DFT results

parallel H-MoTe$_{2}$ homobilayer along the lateral displacement pathway from AbA BcB to AbA CaC, under a normal load of 1 GPa, stacking sequence read from the bottom, uppercase = anion | optB86b-vdW (remark: not checked against measurements; sensitive to the choice of valence shells) | shear domain wall energy (Frenkel-Kontorova model): 1.093 eV/nm | tensile DW energy (FK model): 1.751 eV/nm | FK-model width of a tensile domain boundary: 4.39 nm